| crystal | space group | system | functional | remark | result | experimental value |
|---|---|---|---|---|---|---|
| CsMgIrCl6 | #149 | - | SevenNet-l3i5+D3(BJ) (machine-learned potential) | - | bulk modulus B_0 24 GPa | - |
| Co3Pd5 | #123 | - | HSE06 hybrid DFT | doubtful: it includes the strain energy of another functional's geometry | enthalpy of formation -0.3 eV/atom | - |
| Cu3BiTe4 | C2/m | - | DFT (PBEsol) | - | enthalpy of formation 0.0 eV/atom | - |
| CuAuLi8 | #88 | biaxial ε_∥ = +0.5%, (001) plane | r2SCAN meta-GGA | - | volume 16 Å^3/atom | - |
| Pb3GeSe4 | #139 | cell parameters taken from Pb3SnSe4 | evGW@r²SCAN | - | calculated lowest direct band-gap energy E_dir 0.674 eV; median ħω of optical transitions 2.777 eV | - |
| TiTe3 | #123 | cell parameters taken from SnTe3 | SCAN+rVV10 | doubtful | total magnetic moment per atom 0.5 Bohr magnetons per atom | - |
| Si3GeC2 | Cmc21 | - | DFT (PBEsol) | - | electron band mass 0.30 m_e | - |
| Ta6NiAs2 | #189 | - | DFT (PBEsol) | - | density of states within about 0.2 eV of the Fermi energy 0.789 states/eV per atom | - |
| Sr3Ga2As4 | #12 | +1% uniaxial strain parallel to [010] | AM05 | - | calculated band gap 0.0 eV | - |
| PdAg6 | #166 | under 10 GPa | PET-MAD-S 1.6 (machine-learned potential) | - | volume 16 Å^3/atom | - |
| VCo2Si3 | R3m | - | SevenNet-0 (machine-learned potential) | - | elastic stiffness constant C11 254.6 GPa; elastic stiffness constant C12 166.6 GPa; elastic stiffness constant C13 148.0 GPa; elastic stiffness constant C33 192.7 GPa; elastic stiffness constant C44 -13.93 GPa | - |
| TiZrBi | #129 | - | r2SCAN meta-GGA | doubtful: the cell is unstable against strain in DFT | elastic stiffness constant C11 86.24 GPa; elastic stiffness constant C12 91.35 GPa; elastic stiffness constant C13 69.10 GPa; elastic stiffness constant C33 207.2 GPa; elastic stiffness constant C44 -65.17 GPa | - |
| Si | Pm-3m | - | r2SCAN meta-GGA | - | bulk modulus B_0 102 GPa | Si (Fd-3m): bulk modulus 97.7 GPa |
| Ba2MnP2O8 | #12 | biaxial ε_∥ = -0.8%, (001) plane | HISS | - | calculated band gap 4.5 eV | - |
| MgMnRh2 | #225 | - | LAK | not the ground state | total magnetic moment per atom 1.1 Bohr magnetons per atom | - |
| C12H6S6 | C2/c | on the lattice of C12H6Se6 | vdW-DF3-opt1 | - | electron band mass 2.90 m_e | - |
| AsAl3N2P2 | #156 | - | r2SCAN meta-GGA | - | volumetric mass density 3.216 g/cm^3; average nearest-neighbor distance ⟨d_NN⟩ 2.063 Å; cell length a 3.269 Å; c 13.71 Å; mean distance between the arsenic site and the 4 closest atoms 2.565 Å | - |
| TlTaF6 | R-3 | - | DFT (PBEsol) | without LO-TO splitting | top zone-centre optical mode 677 cm-1 | - |
| Sr2SiH8 | C2/m | - | HSE06 hybrid DFT | - | calculated lowest direct band-gap energy E_dir 3.963 eV | - |
| MgLaCo2Sb2 | #164 | - | WC | - | enthalpy of formation -0.4 eV/atom | - |
| KIn2TiCl6 | #146 | - | DFT (PBEsol) | - | total magnetic moment per atom 0.1 Bohr magnetons per atom | - |
| Pt2Ir3Al5 | #123 | - | DFT-LDA | - | density of states within about 0.2 eV of the Fermi energy 0.221 states/eV per atom | - |
| Mn2IrRh2PtAl2 | #115 | - | HSEsol | - | calculated band gap 0.0 eV | - |
| Fe2Co2Al3Si | #123 | +2% uniaxial deformation along [001], cell otherwise fixed | DFT (PBEsol) | - | calculated band gap 0.0 eV | - |